First-principles data

- InP, P_i defect, charge 0, spin 1/2, about Cs symmetry, nucleus: P with 4 In at 2.53 to 2.56 Å, 4.93 Å from the atom with the most spin, mean of 2 alike: HSE06 (remark: the isotropic part lacks core polarization) isotropic ³¹P hyperfine coupling constant 64.8 MHz, b(³¹P) (A∥ = a + 2b) 9.21 MHz
- GaP, Vac_Ga defect, charge -1, spin 1, about C3v symmetry, nucleus: P with 4 Ga at 2.36 to 2.37 Å, 3.91 Å from the atom with the most spin, mean of 3 alike: DD-PBE0 on HSE06 geometries (remark: the isotropic part lacks core polarization) isotropic ³¹P hyperfine coupling constant 9.36 MHz, b(³¹P) (A∥ = a + 2b) 6.12 MHz
- low quartz (SiO2), (P_Si + N_O) complex, charge +1, spin 1/2, about C1 symmetry, nucleus: P with 3 O at 1.53 Å and 1 N at 1.62 Å, part of the defect, 1.62 Å from the atom with the most spin: HSE06 (remark: the isotropic part lacks core polarization) isotropic ³¹P hyperfine coupling constant -95.5 MHz, b(³¹P) (A∥ = a + 2b) 1.94 MHz
- alpha-Al2O3 in R-3c, P on Al's site, charge -3, spin 1/2, about C1 symmetry, nucleus: P with 2 O at 1.87 to 1.94 Å, part of the defect and with the most spin: DD-PBE0 on HSE06 geometries (remark: this charge is never the stable one; the isotropic part lacks core polarization) isotropic ³¹P hyperfine coupling constant 54.8 MHz, b(³¹P) (A∥ = a + 2b) 265 MHz